First-principles data

compound & space group & system & functional & remark & result \\
\hline
Bi3TeSe3 & P21/m & - & GGA-PBEsol & without LO-TO splitting & highest zone-center phonon 162 cm⁻¹ \\
In8Se7S & P3m1 & neutral Se vacancy (site 2 of 7), 48-atom cell & HSE06+D3(BJ) & - & calculated widest gap near the Fermi level 0.966 eV; calculated gap between filled and empty levels 0.966 eV \\
Ga3AlP4 & I-42m & Se substituting for P, 1 in 16 & DFT-LDA & doubtful: it includes the strain energy of another functional's geometry & substitution energy 0.7 eV \\
MnMg₂I₆ & P3̄1m & - & r²SCAN+SOC & - & largest spin moment on one atom 4.473 μB; largest orbital moment on one atom, in size 0.015 μB \\
Sn₂FeLiO₆ & C2/c & - & GGA-PBEsol & not the ground state & formation energy -1.6 eV per atom \\
ordered Sn₀.₇₅Ge₀.₂₅Se & Pm & Se-site Te (Te_Se) (site 1 of 4), substituted fraction x = 1/16 & PET-OMAD-S (machine-learned potential) & doubtful: it includes the strain energy of another functional's geometry & substitution energy 0.3 eV \\
Ca₂RbCl₅ & Immm & (100) surface plane, t_film = 4.2 Å & HSE12 & - & calculated smallest direct gap 6.301 eV \\
PtCo₂ & Pnma & (100) surface plane, t_film = 7.7 Å & GGA-PBEsol & - & work function 4.7 eV \\
GaScY₂N₄ & C2/m & - & HSE06 hybrid DFT & - & calculated widest gap near the Fermi level 1.603 eV; calculated gap between filled and empty levels 1.603 eV \\
CuY₂Te & - & slab cut parallel to the (010) plane, ~11 Å thick, indexed on the ordered crystal's axes & vdW-DF & - & density of states within about 0.2 eV of the Fermi level 0.860 states/eV per atom \\
Cs2BaThS4 & P2/m & - & MACE-MPA-0 (machine-learned potential) & - & bulk modulus 32 GPa \\
Mo6SnSe8 & R-3 & As substituting for Sn, 1 in 4 & DFT-LDA & - & density of states within about 0.4 eV of the Fermi level 0.452 states/eV per atom \\
ZrCuGe & P4/nmm & - & HSE06 hybrid DFT & - & calculated band gap 0.0 eV \\
SnLa₆P₂Se₃ & P1̄ & Se-site Te (Te_Se) (site 1 of 2), substituted fraction x = 1/9 & HISS & - & density of states within about 0.4 eV of the Fermi level 0.283 states/eV per atom \\
PtTeSe₄ & P1̄ & - & r²SCAN+D3(BJ) & without LO-TO splitting & highest zone-center phonon 225 cm⁻¹ \\
InTiZr₂ & P4/mmm & Zr-site Nb (Nb_Zr), substituted fraction x = 1/16 & GGA-PBEsol & - & substitution energy 0.5 eV \\